* BeSnPAs [I212121, #24]: r2SCAN speed of sound (shear waves, polycrystal) 3.311 km s⁻¹, θD from elastic constants 395.1 K
* Cu2MnZrS4 [Fmm2, #42]: r2SCAN speed of sound (shear waves, polycrystal) 2.016 km s⁻¹, θD from elastic constants 248.9 K